compound  symmetry  theory  result  observed
TcMnSn4  I422  DFT (r2SCAN)  maximum on-site magnetic moment 3.53 μ_B; μ_0M_s 0.33 T; absolute spin polarisation at the Fermi level 8 %; energy by which FM order is favored over the best competing order 6.7 meV per magnetic atom  -
iron(II) oxide  P3121  r2SCAN+U  density 5.76 g/cc; energy relative to the most stable decomposition products 20 meV per atom  FeO (wüstite, NaCl type, Fm-3m): density 5.7 g/cm³ (iron-deficient Fe1-xO)